When InCuMg (P-62m) is calculated with the RPA on formation and cohesion (on PBEsol's orbitals) (remark: from fcc In), the RPA formation energy is -0.11 eV/atom.